Ga₂AlIn₃Se₆, freestanding sheet, +4.8% biaxial strain in its plane by PET-OMat-S (machine-learned potential) -> ΔE vs. the undeformed cell 31.12 meV/atom, mean normal membrane stress (tension positive) 2.762 N/m
Mo₂WS₆ (space group Cm, #8), +1.5% uniaxial strain along [010] by MACE-MPA-0+D3(BJ) (machine-learned potential) -> ΔE vs. the undeformed cell 3.300 meV/atom, applied uniaxial stress (σ > 0 for tension) 3.948 GPa
Al₂NP (space group R3m, #160), -3% uniaxial strain along [1-100], other dimensions held by PBEsol -> ΔE vs. the undeformed cell 7.882 meV/atom, applied uniaxial stress (σ > 0 for tension) -5.891 GPa
tetragonal strontium titanate (space group I4/mcm, #140), -1% uniaxial strain along [001] by r2SCAN -> ΔE vs. the undeformed cell 1.068 meV/atom, applied uniaxial stress (σ > 0 for tension) -2.945 GPa